BEEF-vdW gives a neutral Al-on-Pt antisite (10-fold site) in CaPt4Al6 (P-6m2) (66-atom cell) a density of states within about 0.4 eV of the Fermi level of 0.346 states/eV per atom.